* ordered Hf$_{0.25}$Zr$_{0.75}$ (Imm2): DFT (PBE) density of states within about 0.4 eV of the Fermi energy 1.065 states/eV per atom, intraband plasma frequency ω$_p$ (isotropic average) 3.846 eV, orientation-averaged ρλ product 14.62 10⁻¹⁶ Ω m², mixing energy relative to Hf and Zr in the P63/mmc structure 1.466 meV atom⁻¹
* Al$_6$WTi (C2/m), neutral Ti antisite on the Al site (next to 8 Al, 2 Ti and 2 W), 24-atom simulation cell: DFT (r2SCAN) density of states within about 0.4 eV of the Fermi energy 0.297 states/eV per atom
* TiTaSe$_4$ (P-6m2), neutral Ti interstitial, 24-atom simulation cell: optB88-vdW density of states within about 0.4 eV of the Fermi energy 0.609 states/eV per atom
* Ni$_4$Pd$_3$Ge$_4$Si (Fmm2), Co dopant on a Pd site (site 1 of 2), site fraction 1/6: DFT (PBEsol) (remark: doubtful: the average over energy may be far from the value at the Fermi level itself, and can even change the other way) density of states within about 0.4 eV of the Fermi energy 0.502 states/eV per atom
* TiMoS4 (P-6m2), As substituting for S (next to 3 Mo), 1 in 16: GFN1-xTB (tight binding) density of states within about 0.4 eV of the Fermi energy 0.752 states/eV per atom
* Cu2TlTe2 (I4/mmm), neutral Cu interstitial, 25-atom cell: DFT (PBEsol) density of states within about 0.4 eV of the Fermi energy 0.330 states/eV per atom
* Ag, neutral N at an interstitial site, 27-atom simulation cell: DFT (r2SCAN) (remark: doubtful) density of states within about 0.4 eV of the Fermi energy 0.309 states/eV per atom
* fcc In: DFT (PBEsol) density of states within about 0.4 eV of the Fermi energy 0.484 states/eV per atom
* GeSi$_8$C$_3$ (P3m1), neutral missing Si atom (site 6 of 8), 36-atom simulation cell: GFN1-xTB (tight binding) density of states within about 0.4 eV of the Fermi energy 0.149 states/eV per atom
* ThCr4Al8 (I4/mmm), neutral Al vacancy (12-fold site), 26-atom cell: DFT (PBEsol) density of states within about 0.4 eV of the Fermi energy 0.833 states/eV per atom, spin polarization near the Fermi level -7.20 %, M$_{tot}$ per cell 4.391 μB, maximum site-projected spin moment 1.027 μB
* gamma-Nb$_5$Si$_3$, neutral missing Nb atom (15-fold site), 32-atom simulation cell: DFT (PBE) density of states within about 0.4 eV of the Fermi energy 0.640 states/eV per atom
* ZrN (P63/mmc): SCAN density of states within about 0.4 eV of the Fermi energy 0.257 states/eV per atom
* A15 AuZr$_3$, neutral Au antisite on the Zr site, 32-atom simulation cell: DFT (PBE) (remark: doubtful: the average over energy may be far from the value at the Fermi level itself, and can even change the other way) density of states within about 0.4 eV of the Fermi energy 0.953 states/eV per atom
* NiPdSi (P-62m), Ge dopant on a Si site (next to 3 Ni and 6 Pd), 11.1% Ge doping: DFT (PBEsol) density of states within about 0.4 eV of the Fermi energy 0.279 states/eV per atom
* tetragonal intermetallic WMoCuAl5 (P4/mmm, No. 123), neutral W on the Al site (next to 8 Al and 4 W), supercell of 32 atoms: DFT (PBEsol) density of states within about 0.4 eV of the Fermi energy 0.282 states/eV per atom
* MnB2 (P6/mmm), Fe substituting for Mn, 1 in 8: DFT (PBEsol) density of states within about 0.4 eV of the Fermi energy 0.325 states/eV per atom, spin polarization near the Fermi level 15.66 %, M$_{tot}$ per cell 0.768 μB, maximum site-projected spin moment 2.202 μB